First-principles data

a-InGaZnO (In:Ga:Zn = 3:1:1), O atom (bonded to 2 In and 1 Zn; 3.52 Å from the defect) at an O vacancy with one H 3.9 Å away (charge -1; as H on metal; the missing O was bonded to 2 In and 1 Zn; the metals nearest to the vacant site are Ga at 1.1 Å, Zn at 1.8 Å, Zn at 2.0 Å, In at 3.3 Å and Zn at 3.4 Å)
functional: LAK on r²SCAN geometries
remark: such values missed their lab check; a learned potential made the glass; it may ionize in a larger cell; metals trap two of the electrons, and in HSE06 such forms are almost never as stable as charge +1
oxygen-17 quadrupolar coupling C_Q: 4.08 MHz

wz-AlN:Ca,Ti with 8.33% Ca and 8.33% Ti as percentages of all cation sites, ε = -2% (biaxial), (0001) film, Al40Ca4Ti4N48 SQS supercell, collective wurtzite-to-wurtzite inversion via the layered-hexagonal geometry
functional: HSE06 on r²SCAN+rVV10 geometries
calculated bandgap (at the transition state): 2.3 eV

single Ar atom inserted into amorphous Ru50Ta50, not ZPE-corrected, mean across cells
functional: r2SCAN
remark: not checked against measurements; a site's energy may be too low, if the glass itself settled; a most stable site has a host atom moved to another place, and a lower one may have been missed; the chain of hops may not join up in DFT; for H in metallic glasses such barriers are mostly above the measured ones; a learned potential made the glass
energy barrier to diffusion E_diff: 2.74 eV

bare W(110), one impact of a neutral 25 eV Kr atom, incident along the normal, on a line that passes 0.87 Å from W at the top and 0.84 Å from W 2.1 Å below the top, slab at 0 K, depths below the host's highest atom, negative above it
functional: r²SCAN molecular dynamics
remark: one trajectory, not a mean
kinetic energy of the target slab 1.3 fs into the simulation: 0.00 eV
kinetic energy of the target slab 9.8 fs into the simulation: 0.00 eV
kinetic energy of the target slab 18.4 fs into the simulation: 0.00 eV
kinetic energy of the target slab 27 fs into the simulation: 0.00 eV
kinetic energy of the target slab 36.2 fs into the simulation: 0.20 eV
kinetic energy of the target slab 42.9 fs into the simulation: 2.82 eV

Ni/Al(100) (single adatom)
functional: transition-state theory on PBEsol
remark: the same calculation in r2SCAN+rVV10 missed its lab check on barriers; the adatom is metastable, as it's lower once it enters or rearranges the surface; the prefactor is assumed, and may be tenfold off
single-path hopping rate in the most favorable direction at 25 °C: 1.7e+06 s⁻¹
single-path hopping rate in the most favorable direction at 100 °C: 4.3e+07 s⁻¹
single-path hopping rate in the most favorable direction at 250 °C: 1.9e+09 s⁻¹
single-path hopping rate in the most favorable direction at 400 °C: 1.7e+10 s⁻¹

ordered Hf0.5Zr0.5O2 in Pc, #7, Ti(Hf)–La(Hf), polar orthorhombic phase, Hf and Zr in alternate (001) planes, charge 0, spin 1/2, about C1 symmetry, nucleus: Zr with 7 O at 2.03 to 2.29 Å, 2.26 Å from the atom with the most spin
functional: DD-PBE0 on HSE06 geometries
remark: hardly checked against measurements for such a metal; a lower, rearranged state exists; the isotropic part lacks core polarization
Zr-91 spin-dipolar hyperfine constant A_dip (A∥ = A_iso + 2A_dip): -0.41 MHz

Si/Ti-terminated C54-TiSi2(131) with one Si atom 2.8 Å below the surface replaced by H, axes a < b < c, H sits at the side of the vacancy, whose formation is included
functional: RPBE on rescaled rev-vdW-DF2 geometries
remark: the same calculation in rev-vdW-DF2 missed its lab check on pure metals; metastable, as a structure with a displaced host atom lies lower
E_f(H_Si) with μ_H = ½ E(H2, g) and μ_Si from bulk Si: 2.11 eV
energy of the impurity at this site relative to the same kind of site 4.6 Å deep (negative means more stable here): -0.09 eV

first transition state for In–O bond cleavage in In(OH)2(H2O)-OIn(OH)2(H2O) (In2O3 cluster model) by HF in water, 3 further explicit waters, etchant at 1 mol/L, a path on which the metal first binds the new group; at this point: In-F forms
functional: B3LYP-D4/C-PCM
imaginary frequency magnitude: 103 cm-1
incipient In–F bond length: 2.539 Å